DFT results

Formula & System & Method & Net spin on the atom (in its Voronoi cell) [electrons] \\
\hline
monoclinic hafnium dioxide & strontium-for-hafnium substitution adjacent to a copper interstitial, charge 0, spin 1/2, about C1 symmetry, nucleus: Hf with 7 O at 2.04 to 2.29 Å, 3.77 Å from the atom with the most spin & DD-PBE0 on HSE06 geometries & 0.003 \\